DFT results

We ran LDA on Y3Sc2Sb3 (P63/mcm) and found that its density of states within about 0.4 eV of the Fermi level is 0.859 states/eV per atom.
We ran HSE06+D3 on SnPtO<sub>4</sub> (C2/m, #12) (remark: doubtful) and found that its hole mass (harmonic mean over directions) is 2.657 m_e.